At the transition-state theory on r2SCAN+rVV10 level, the reaction GeH4(g) + Cl* → GeH3* + HCl(g) (exchange with a surface group; the two bonds swap partners) at a surface Si atom that is rebonded to a step on chlorine-passivated silicon (001) 2×1 surface having SB steps with rebonded edge atoms (4.73 nm² slab cell) (remark: not checked against measurements) shows a log rate (base 10, s⁻¹ per free site) with the gas at 1 Torr as the initial state, at 400 °C of -8.4, a log rate (base 10, s⁻¹ per free site) with the gas at 1 Torr as the initial state, at 600 °C of -5.6, a log rate (base 10, s⁻¹ per free site) with the gas at 1 Torr as the initial state, at 800 °C of -3.8, a log rate (base 10, s⁻¹ per free site) with the gas at 1 Torr as the initial state, at 1000 °C of -2.6 and a log10 k (s⁻¹) for barrier crossing from the adsorbed state, 400 °C of -0.4.
According to transition-state theory on HSE06-D3(BJ)//r2SCAN+rVV10, the reaction O-H* + SiH4 → O-SiH3* + H2 (first ligand exchange) on α-cristobalite SiO2(101) with 4.9 single Si-OH groups per nm² (1.63 nm² slab cell) (remark: r2SCAN+rVV10 missed its lab check on barriers) has a log rate (base 10, s⁻¹ per free site) with the gas at 1 Torr as the initial state, at 100 °C of -15.5, a log rate (base 10, s⁻¹ per free site) with the gas at 1 Torr as the initial state, at 200 °C of -11.7, a log rate (base 10, s⁻¹ per free site) with the gas at 1 Torr as the initial state, at 300 °C of -9.3, a log rate (base 10, s⁻¹ per free site) with the gas at 1 Torr as the initial state, at 400 °C of -7.5, a log10 k (s⁻¹) for barrier crossing from the adsorbed state, 100 °C of -9.6 and a log10 k (s⁻¹) for barrier crossing from the adsorbed state, 200 °C of -5.3.